Calculated properties

## Cd₂Cl₆Zn (C2/m)
PBE+D3(BJ) results
mean distance from the Cd site to its 6 nearest neighbours: 2.649 Å

## Cd₃Se₂SnTe₂ (C2/m)
r2SCAN results
mean distance from the Cd site to its 6 nearest neighbours: 2.975 Å

## Cd4S3Se (C2/m)
r2SCAN results
mean distance from the Cd site to its 6 nearest neighbours: 2.762 Å

## Cd₅S₄Se (C2/m)
PBE results
mean distance from the Cd site to its 6 nearest neighbours: 2.776 Å